DFT results

Formula  System  Method  Remark  Mean size of the quadrupole coupling C_Q of ¹¹⁵In (over all) [MHz]  Mean size of the quadrupole coupling C_Q of ¹¹⁵In (over the 8 bonded to 5 O) [MHz]  Mean size of the quadrupole coupling C_Q of ¹¹⁵In (over the 3 bonded to 6 O) [MHz]
amorphous oxide with a metal composition of In:Ga:Zn = 1:1:4  12 In atoms, sample 5, generated by quenching, no defect introduced  HSE06 on r2SCAN geometries  such values missed their lab check, which had only other elements; a learned potential made the glass  183  187  167